DFT results

Compound & System & Functional & Remark & Result \\
\hline
α-cristobalite SiO$_{2}$(101) with OSiMe3 and OH coverages of 2.4 and 2.4 nm⁻² & C atom (in a molecule with no bond to the surface; bonded to 3 H and C) of intact adsorbed Si(nPr)(OMe)3, coverage 0.61 per nm² & HSE06 ΔSCF on r2SCAN+rVV10 geometries & not checked against measurements; one of several forms of this termination & core-level C 1s binding-energy shift (relative to C bonded to 3 H and C in gaseous Si(nPr)(OMe)3) -0.32 eV \\
bare monoclinic HfO2(001) & C atom (bonded to O and Mo, and to O of the surface) of intact adsorbed Mo(CO)6, coverage 0.95 per nm² & PBEsol ΔSCF on r2SCAN+rVV10 geometries & not checked against measurements; the surface is metastable, as it has a lower form; a bond of the surface opens & C 1s binding energy shift referenced to the C bonded to O and Mo in gas-phase hexacarbonylmolybdenum -0.79 eV \\